DFT results

Compound, Space group, Theory, Magnetic moment per atom [μB per atom]
orthorhombic HfVAs, Pnma, r2SCAN, 0.00
LaMnNi4, Cmmm, r2SCAN, 0.82
CrS2, P-3m1, r2SCAN+rVV10, 0.71
orthorhombic EuFe2Al8, Pbam, r2SCAN, 0.00
monoclinic Na3ZrV2S6, C2/m, r2SCAN, 0.00
K2Ta3WO12, R-3m, r2SCAN, 0.06
tetragonal CsFeF4, P4/nmm, r2SCAN+U, 0.00
orthorhombic Hf2TaCo2, Immm, r2SCAN, 0.00